formula, space group, case, method, valence band maximum below the vacuum level [eV]
cubic lithium hexahydridoplatinate(IV), Fm-3m, "(111) slab, 3.8 Å film", optB88-vdW, 6.5
trigonal In₃AlSb₄ (indium aluminum antimonide), P3m1, "(11-20) slab, 11.3 Å film", MS-B86bl, 4.7
Ga2SeS, P2/m, "sheet, 2 layers", r2SCAN+D4, 5.9
In₂PSb, -, "(110)-oriented film, about 9 Å thick, with As for the outermost P", HISS, 5.3
hexagonal KCuTe (potassium copper telluride), P-6m2, "(11-20) slab, 19.7 Å film", HLE16, 4.7
WO2Cl2, Cc, "sheet, 2 layers", HSE06, 9.0
orthorhombic CdZnSSe(100) surface, Pmn2₁, 6.1 Å film, PBEsol, 6.0
tetragonal Sr₂TiO₃F₂(100) surface, P4/nmm, 7.5 Å film, HSE12s, 6.8